Calculated properties

ordered In0.5Ga0.5S (space group No. 140), neutral missing S atom, 32-atom cell, from the pure elements by r2SCAN meta-GGA -> formation energy 2.51 eV
BiCrF6 (space group No. 148), neutral Cr interstitial, 32-atom cell, from the pure elements by HSE06 hybrid DFT (remark: doubtful: it includes the strain energy of another functional's geometry) -> formation energy 1.49 eV
CdO6SnW (space group No. 102), neutral missing O atom (3-fold site), 36-atom cell, from the pure elements by GGA-PBEsol -> formation energy 3.13 eV
AlIn5PSb5 (space group No. 1), neutral O interstitial defect, 36-atom cell, from the pure elements by HSE06 hybrid DFT (remark: doubtful: it includes the strain energy of another functional's geometry) -> formation energy -2.13 eV
BCeNi4 (space group No. 191), neutral missing B atom, 36-atom cell, from the pure elements by MACE-MPA-0 (machine-learned potential) -> formation energy 1.21 eV
Cl2HLa (space group No. 160), neutral missing Cl atom (site 2 of 2), 28-atom cell, from the pure elements by PET-OMat-S+D3(BJ) (machine-learned potential) -> formation energy 4.16 eV
GaPd14V (space group No. 123), neutral missing Pd atom (site 1 of 5), 32-atom cell, from the pure elements by r2SCAN meta-GGA -> formation energy 1.31 eV
Ti4V9 (space group No. 166), neutral missing Ti atom (16-fold site), 52-atom cell, Ti-rich by GGA-PBEsol -> formation energy 4.32 eV
AsIn3PSb (space group No. 115), neutral missing In atom (next to 2 As and 2 P), 24-atom cell, from the pure elements by DFT-LDA (remark: doubtful: it includes the strain energy of another functional's geometry) -> formation energy 3.86 eV
Au3In3PdSn2 (space group No. 156), neutral missing In atom (6-fold site), 36-atom cell, from the pure elements by r2SCAN meta-GGA (remark: doubtful) -> formation energy 1.22 eV
Cs2BaThS4 (space group P2/m), neutral S-on-Th antisite, 32-atom cell, from the pure elements by PET-OMat-S+D3(BJ) (machine-learned potential) -> formation energy 8.32 eV
K3Nb2O9Ti (space group No. 164), neutral missing O atom (next to 2 Nb), 30-atom cell, from the pure elements by mBEEF (remark: doubtful: it includes the strain energy of another functional's geometry) -> formation energy -0.34 eV